First-principles data

* low-density non-crystalline InGaZnO$_{4}$ (mass density 5.53 g/cm³), Zn atom (neighbours O at 1.87, 1.94, 2.01 and 2.14 Å; nearest metal Ga at 2.90 Å), no defects, quench #6: r²SCAN (remark: not checked against measurements; a learned potential made the glass) initial-state Zn 1s binding-energy shift (relative to its element's mean in the defect-free film) 0.39 eV
* HF(ads) → F(ads) + H(ads) on Rh(111) with 13.9 F atoms per nm² preadsorbed, surface cell area 1.01 nm²: rev-vdW-DF2 (remark: this method missed its lab check on clean surfaces' barriers; an adsorbed state may be short-lived; the reactant is unbound in this method, so this means little; the top lies below the separated reactants or products) activation barrier from the adsorbed reactant 2.10 eV
* single Fe atom on freestanding monolayer 1H-WSe$_{2}$ with one W and three adjacent Se atoms removed from the upper face: HSE06+rVV10 on r²SCAN+rVV10 geometries (remark: not checked against measurements; the top is a crossing of two electronic states; assumes that the spin changes freely; leaving the opening costs more) barrier to pass through the sheet from where it lands (from above) 0.21 eV, barrier to pass through the sheet from where it lands (from below) 0.10 eV
* CuAl in C2/m, Ru on Cu's site, the 4i Cu site whose nearest neighbor is Al at 2.38 Å, cell with β = 125°: PBEsol + defect scattering theory (remark: not checked against measurements) residual resistivity in the dilute limit (averaged over directions) 12.1 μΩ cm per at.%
* bare NiAl(110), surface Al atom (bonded to 6 Ni and 4 Al, and to C of the adsorbate; level with the adsorbate-free surface's top heavy atom) beside intact adsorbed CH2, coverage 1.08 per nm²: PBEsol ΔSCF on r²SCAN+rVV10 geometries (remark: its lab check passed, but had no case like this) core-level Al 2p3/2 binding-energy shift (relative to the substrate's own line) 0.31 eV
* the reaction 2 Ni(PF3)4(g) + SiCl4(g) + 2 H2(g) → Ni2Si(s) + 8 PF3(g) + 4 HCl(g): rev-vdW-DF2 (remark: this method missed its lab check, putting depositions too far uphill) electronic reaction energy 5.15 eV, reaction free energy with each gas at 1 bar (200 °C) -0.68 eV, reaction free energy with each gas at 1 bar (300 °C) -1.78 eV, reaction free energy with each gas at 1 bar (400 °C) -2.86 eV
* (0001)-oriented β-Si$_{3}$N$_{4}$ with 6.0 NH$_{2}$ and 6.0 NH surface species per nm², band of the rock of NH2 bonded to Si (the 2nd highest in wavenumber of 3 such; one mode per cell) at the reacting site after the step N-H* + Hf(NEtMe)4 → N-Hf(NEtMe)3* + HNEtMe, cell area 1.5 nm²: rev-vdW-DF2 (remark: not checked against measurements; the product may have lower forms; less sure, as it couples to atoms that were held) infrared intensity (per cell, field normal to the surface) 1.3 km/mol
* As(CF$_{3}$) + CF$_{3}$ dissociation channel of the isolated As(CF$_{3}$)$_{2}$ molecule: B2GP-PLYP-D3(BJ)//ωB97X-D3(BJ) (remark: not checked against measurements) bond dissociation energy at 0 K 2.38 eV
* amorphous Al2O3 with 7.2 F per nm², reaction Al(OCH3)2* + F* + CH3OH(g) → Al(OCH3)3* + HF(g) at a top Al atom (originally bonded to 2 O and 2 F), 1.11 nm² cell: rev-vdW-DF2//r²SCAN+rVV10 (remark: not checked against measurements; a state may be metastable; one patch of a glass that a learned potential made; the surface is metastable, as it has a lower form) reaction energy of the ligand's uptake 0.83 eV
* FCC Cu (111) / C11b MoSi$_{2}$ (110) heterostructure, listed bottom to top, 3:1 surface-cell match, strain ≤ 1.7%, close-packed rows parallel: GGA-PBEsol (remark: the same calculation in r2SCAN missed its lab check; an idealized interface) work of adhesion (between the lower Cu and the upper MoSi2) 3.14 J/m²
* polar Pca2₁ HfO$_{2}$ with cation-site fractions of 6.25% La and 6.25% Nb, fully relaxed, single Hf$_{28}$La$_{2}$Nb$_{2}$O$_{64}$ SQS: GGA-PBEsol (remark: not checked against measurements) Hill bulk modulus 206 GPa, Hill shear modulus 103 GPa
* gaseous NbI4, name: niobium tetraiodide: ωB97M-V//ωB97X-D3(BJ) change in the cation's energy on relaxing from the neutral's geometry -0.03 eV, change in the anion's energy on relaxing from the neutral's geometry -0.38 eV